α-cristobalite SiO2(101) with 4.9 single silanols per nm², reaction O-Ga(NMe2)2* + H → O-Ga(NMe2)(NMeCH2)* + H2 (hydrogen abstraction by a radical; following O-H* + Ga(NMe2)3 → O-Ga(NMe2)2* + HNMe2; the grafted Ga is bonded to one O and one OH of the surface), 1.63 nm² cell by r2SCAN+rVV10 => transition-state interatomic distance of the H–H bond made in the reaction 1.11 angstrom, R(C-H) in the transition-state geometry, bond broken 1.23 angstrom, lower bound on the magnitude of the imaginary frequency at the transition state 728 cm^-1